{"formula": "a single Ir adatom on Au(111)", "xc": "r²SCAN+rVV10", "remark": "functionals disagree on its spin", "adatom–surface-atom exchange energy [eV]": -1.665}
{"formula": "single Zn adatom on the Fe(100) surface", "xc": "RPBE", "adatom–surface-atom exchange energy [eV]": 0.139}
{"formula": "a single Pd adatom on Mo(211)", "xc": "r²SCAN+rVV10", "remark": "the program warned about an electronic state; the slab's magnetism may be an artefact", "adatom–surface-atom exchange energy [eV]": 1.021}